1. [Hg(C<sub>3</sub>H<sub>3</sub>O<sub>4</sub>)(OH)(H<sub>2</sub>O)<sub>2</sub>] in aqueous solution, distorted seesaw, singlet, ligand bound by 1 carboxyl O, protonated at carboxyl O; ligand, in any protonation state: malonate: ωB97M-V/SMD//B3LYP-D4 with no outer waters partial charge on Hg from IAO population analysis 1.36 e, intrinsic atomic orbital charge on the malonate ligand -0.70 e, net charge of the coordinated OH group in the intrinsic atomic orbital basis -0.65 e, average H2O ligand charge (IAO) -0.01 e, most positive H atomic charge (IAO) 0.434 e